First-principles data

r2SCAN+rVV10 gives NaCl-type LuBi an electronic density of states N(E_F) with SO coupling of 0.14 per eV per atom.

r2SCAN+U predicts that Fe6O7F5 [P1, #1] has an effective density of states in the valence band at room temperature of 2.7e+20 per cm³, an energy separation to the next valence band of the same spin of 0.08 eV and an energy offset to the valence-band maximum of the other spin channel of 0.10 eV.

DFT-r2SCAN gives CaAgZn11 [C2/m, #12] a reflectivity for light of wavelength 450 nm of 73 %, a reflectivity for light of wavelength 550 nm of 72 %, a reflectivity for light of wavelength 633 nm of 72 % and a reflectivity for light of wavelength 650 nm of 73 %.

DFT-r2SCAN gives Ag5Au6Al [Cmmm] an elastic stiffness constant C44 of 41.6 GPa, an elastic stiffness constant C55 of 44.4 GPa and an elastic stiffness constant C66 of 25.1 GPa.

r2SCAN+rVV10 shifted to the HSE06 gap predicts that Rb7O2Br3 [I4/mmm, #139] has a computed absorption onset relative to the band gap of 0.30 eV, a direct absorption edge (α = 10 μm⁻¹) of 5.38 eV, an optical absorption coefficient for vertical transitions at a wavelength of 589 nm of 1.5 per μm and a photovoltaic efficiency limit of a 0.5 μm film from direct optical transitions of 20.1 %.

r2SCAN+rVV10 predicts that CsAcMgTe3 [P21/m] has a volume per atom of 43.6 Å3/atom.

DFT-r2SCAN gives C3H6N8 [P-1, #2] a band gap E_g neglecting spin-orbit coupling (r2SCAN) of 4.34 eV.

DFT-r2SCAN gives Na3LiCe2S6 [C2/m, #12] a mean Bader effective charge Q_B of Na of 0.86 e, a mean Bader effective charge Q_B of Li of 0.92 e, a mean Bader effective charge Q_B of Ce of 1.97 e and a mean Bader effective charge Q_B of S of -1.24 e.

DFT-r2SCAN gives Mg2Cu7Al12 [P-6] a reflectivity for light of wavelength 450 nm of 74 %, a reflectivity for light of wavelength 550 nm of 71 %, a reflectivity for light of wavelength 633 nm of 73 % and a reflectivity for light of wavelength 650 nm of 73 %.

DFT-r2SCAN gives η-Cu2In [P6_3/mmc, #194] a hyperbolic spectral bandwidth Δ(ħω) of 0.00 eV and an avg. Im ε_inter for λ from 800 to 2500 nm of 13.

DFT-HSE06 gives Ca3AlN3 [Cmcm, #63] a computed direct gap E_g^dir of 1.28 eV and a computed E_g (with SOC) of 1.06 eV.

r2SCAN+rVV10 gives CsTl2NpBr8 [P2/m, #10] a computed E_g (with SOC) of 0.00 eV.

r2SCAN+rVV10 gives Ga2TeS2 [Cc, #9] a formation energy from the elements of -0.64 eV per atom.

r2SCAN+rVV10 gives SrSnBi2 [P4/mmm, #123] a hyperbolic spectral bandwidth Δ(ħω) of 0.00 eV and an avg. Im ε_inter for λ from 800 to 2500 nm of 46.

DFT-r2SCAN gives Ca13Al14 [C2/m, #12] an electronic density of states at the Fermi level N(E_F) of 0.50 per eV per atom.

DFT-r2SCAN predicts that Ag2Ga3Al6 [R-3m, #166] has an electric field gradient V_zz at Ag of -1.38 ×10²¹ V/m² and an EFG asymmetry parameter η at the Ag site of 0.00.